According to r2SCAN, Sr2Ca3O5 (#12) has a ρ_calc of 4.11 g/cm^3, an energy relative to competing phases of 33 meV atom⁻¹ and a cohesive energy Ec of 5.49 eV atom⁻¹.
At the r2SCAN+rVV10 level, PtSnO4(CO2) (Pmn21) shows a ρ_calc of 6.55 g/cm^3, an energy relative to competing phases of 57 meV atom⁻¹ and a cohesive energy Ec of 5.10 eV atom⁻¹.